{"formula": "single Mo adatom on Re(1 ML, pseudomorphic)/Ru(0001)", "xc": "transition-state theory on RPBE with r2SCAN+rVV10's prefactor", "remark": "not checked against measurements; the added element's arrangement is assumed", "hopping rate per path in the easiest direction at 25 °C [s⁻¹]": 40000, "hopping rate per path in the easiest direction at 100 °C [s⁻¹]": 1.5e+06, "hopping rate per path in the easiest direction at 250 °C [s⁻¹]": 9.7e+07, "hopping rate per path in the easiest direction at 400 °C [s⁻¹]": 9.7e+08}
{"formula": "isolated iridium adatom on the (100) surface of copper subjected to 3% tensile biaxial strain", "xc": "transition-state theory on r2SCAN+rVV10", "remark": "not checked against measurements", "hopping rate per path in the easiest direction at 25 °C [s⁻¹]": 1.5e-08, "hopping rate per path in the easiest direction at 100 °C [s⁻¹]": 0.00018, "hopping rate per path in the easiest direction at 250 °C [s⁻¹]": 7.9, "hopping rate per path in the easiest direction at 400 °C [s⁻¹]": 3000}
{"formula": "individual ruthenium atom adsorbed on the (110) surface of tungsten under an equibiaxial compressive strain of 1.5%", "xc": "transition-state theory on RPBE with r2SCAN+rVV10's prefactor", "remark": "not checked against measurements", "hopping rate per path in the easiest direction at 25 °C [s⁻¹]": 0.020, "hopping rate per path in the easiest direction at 100 °C [s⁻¹]": 13, "hopping rate per path in the easiest direction at 250 °C [s⁻¹]": 21000, "hopping rate per path in the easiest direction at 400 °C [s⁻¹]": 1.2e+06}
{"formula": "a single W adatom on Mo(110) under 3% of biaxial tension", "xc": "transition-state theory on PBEsol with r2SCAN+rVV10's prefactor", "remark": "not checked against measurements", "hopping rate per path in the easiest direction at 25 °C [s⁻¹]": 0.33, "hopping rate per path in the easiest direction at 100 °C [s⁻¹]": 110, "hopping rate per path in the easiest direction at 250 °C [s⁻¹]": 90000, "hopping rate per path in the easiest direction at 400 °C [s⁻¹]": 3.6e+06}
{"formula": "single Mo adatom on the Ta(110) surface alloy with 25 at.% Pb in the outermost layer", "xc": "transition-state theory on PBEsol with r2SCAN+rVV10's prefactor", "remark": "not checked against measurements; the adatom is metastable, as it's lower once it enters or rearranges the surface; the added element's arrangement is assumed", "hopping rate per path in the easiest direction at 25 °C [s⁻¹]": 7.3e-12, "hopping rate per path in the easiest direction at 100 °C [s⁻¹]": 4.2e-07, "hopping rate per path in the easiest direction at 250 °C [s⁻¹]": 0.11, "hopping rate per path in the easiest direction at 400 °C [s⁻¹]": 110}